Calculated properties

Calculations on CsHTe [P21/m] with vdW-DF2 yield an electron effective mass of 0.35 m0.
Calculations on platinum palladium sulfide (Pt₃PdS₈) [R3̄m] with LDA yield an electron effective mass of 0.34 m0.
Calculations on rubidium bromide (RbBr) [R3m] (on the lattice of RbCl) with PBEsol yield an electron effective mass of 0.34 m0.
With TASK, we obtain for Mn2GeBr6 [P-31m] (remark: doubtful) an electron effective mass of 3.59 m0.
Calculations on SnSiO4 [P312] (-1.5% biaxial strain in the (0001) plane) with r2SCAN yield an electron effective mass of 0.61 m0.
Calculations on Be₂BO₃H [R3̄c] (+1.5% biaxial strain in the (0001) plane) with PBEsol (remark: doubtful) yield an electron effective mass of 2.30 m0.
Calculations on SbCl₅ [P6₃/mmc] (at 1.5 GPa) with PBEsol+D3(BJ) yield an electron effective mass of 0.38 m0.
Calculations on C₁₀H₁₄O₄Pt [P1̄] (at 4 GPa) with rVV10 (remark: doubtful: the cell isn't fully relaxed) yield an electron effective mass of 2.53 m0.